Simulation summary

amorphous InGaZnO4, H atom (neighbours Zn at 1.69 Å (which has 4 O), Ga at 2.18 Å (4 O); nearest O at 2.23 and 2.27 Å) at interstitial H (charge 0; as H on metal; nearest metals Zn at 1.7 Å, Ga at 2.2 Å, Zn at 2.8 Å, Ga at 2.8 Å and Ga at 3.0 Å) by DFT (r2SCAN) (remark: a learned potential made the glass; this form is never the stable one in HSE06) → integrated s spin density within the atom's PAW sphere 0.211 electrons